Simulation summary

amorphous InGaZnO4, O atom (neighbours Ga at 1.81 Å (which has 4 O), In at 2.16 Å (6 O), In at 2.26 Å (6 O); 3.22 Å from the defect) at an O vacancy with one H 3.5 Å away (charge 0; as H on metal; the missing O was bonded to 1 In, 1 Ga and 2 Zn; the metals nearest to the vacant site are Zn at 1.6 Å, Ga at 2.1 Å, Zn at 2.2 Å, Zn at 2.2 Å and Zn at 3.6 Å) by r2SCAN meta-GGA (remark: a learned potential made the glass; this form is never the stable one in HSE06) → s-channel spin population in the atom's projector augmented-wave sphere 0.002 electrons, p spin population ρp inside the atom's PAW sphere 0.054 electrons